[GGA-PBEsol] Ag6AuPd (P4/mmm, no. 123), -2% axial strain in the [001] direction: density of states within about 0.2 eV of the Fermi level = 0.236 states/eV per atom, energy relative to the unstrained cell = 1.176 meV/atom, uniaxial stress, positive in tension = -1.126 GPa
[r2SCAN meta-GGA] Al3Ga3Ni2Pt2 (Pm, no. 6), under biaxial strain of +3% in the (001) plane: density of states within about 0.2 eV of the Fermi level = 0.217 states/eV per atom
[GGA-PBEsol] Al2CoNb (P4/mmm, no. 123), [110], [001] shear strain component = +1.5%: density of states within about 0.2 eV of the Fermi level = 0.779 states/eV per atom, mean Fermi velocity = 3.462 10⁵ m/s, spin polarisation near the Fermi level = -18.61 %, largest spin moment on one atom = 0.417 μB, energy relative to the unstrained cell = 1.236 meV/atom, shear stress = 1.872 GPa
[DFT-LDA] NiCoSi2 (Pmn21, no. 31), under biaxial strain of +2% in the (100) plane: density of states within about 0.2 eV of the Fermi level = 0.388 states/eV per atom